Computed values

1. a-HfO2 slab with 6.7 surface OH per nm², MoO2Cl2 adsorbed on a full inhibitor layer of 3-hexyne (bound by hexyne + H* → C6H11*; 2.5 per nm²), 1.19 nm² periodic slab model: r²SCAN+rVV10 (remark: one patch of a glass that a learned potential made) shortest oxygen–hydrogen distance, from the molecule to the surface 2.19 angstrom, Mo height of the precursor above the pristine layer's top heavy atom 0.4 angstrom, sum of the Bader net atomic charges over the adsorbed molecule -0.02 e
2. bixbyite In2O3 (Ia-3), Zn on In's site, C2-symmetric In site, charge -1: DFT (PBEsol) Zn–O interatomic distance (2 closest O neighbours) 2.09 angstrom, force constant k of the Zn–O stretch (2 nearest O atoms) 2.0 eV/Å², Zn–O distance (3rd to 4th nearest O atoms) 2.20 angstrom, k_stretch(Zn–O) for the 3rd–4th nearest O 0.0 eV/Å², interatomic distance r between Zn and its 5th–6th closest O atoms 2.23 angstrom, Zn–O stretching force constant for the 5th to 6th nearest O atoms 0.0 eV/Å²